Crystal  Case  Theory  Shortest adsorbate–surface O–Mo distance (O of the adsorbate, Mo of the surface) [angstrom]  d(Mo_mol···C_inh), shortest [angstrom]  h(Mo) of the precursor above the uppermost heavy atom of the unperturbed layer [angstrom]  net Bader charge of the adsorbed molecule [e]
bare Mo(110)  MoO2Cl2 adsorbed on a full inhibitor layer of benzaldehyde (bound by benzaldehyde → C7H5O* + ½ H2; 2.0 per nm²), 1.54 nm² cell  r2SCAN+rVV10  2.05  2.08  0.4  -1.30